Formula; Space group; Method; Remark; Energy of mixing from Ni2Al3 and Rh2Al3 in the I4/mmm structure [meV/atom]
NiRh₃Al₆; Amm2; TPSS; doubtful: it includes the strain energy of another functional's geometry; 7.401